DFT results

Compound	System	Method	Result
initial intermediate in aqueous-phase Si–N bond breaking by H₂PO₄⁻ in the Si(CH₃)(NH₂)₂–NHSiH₃ cluster model of SiCN	3 further explicit waters, etchant at 1 mol/L, associative path; at this point: adduct	ωB97M-V/SMD//B3LYP-D4	Si-N Wiberg bond order (bond to the leaving group) 0.77; intrinsic atomic orbital charge on the central Si 1.66 e; intrinsic atomic orbital charge on the leaving N -1.17 e; Si-O Wiberg bond order (new bond) 0.51
third transition state for Si–N bond cleavage by aqueous OH⁻ in the silicon nitride cluster model Si(OH)₃-NHSiH₃	1 further explicit water, etchant at 1 mol/L, associative path; at this point: Si-N breaks and H transfer	ωB97M-V/SMD//B3LYP-D4	Si-N Wiberg bond order (bond to the leaving group) 0.29; intrinsic atomic orbital charge on the central Si 1.84 e; intrinsic atomic orbital charge on the leaving N -0.95 e